## Tl2GaF5 (space group Cmcm)
r2SCAN shifted to the HSE06 gap results
refractive index at 589 nm for light polarized along a: 1.70
refractive index nb at 589 nm: 1.70
refractive index nc at 589 nm: 1.73

## NaO3 (space group No. 44)
r2SCAN shifted to the HSE06 gap results
refractive index at 589 nm for light polarized along a: 1.47
refractive index nb at 589 nm: 1.98
refractive index nc at 589 nm: 1.44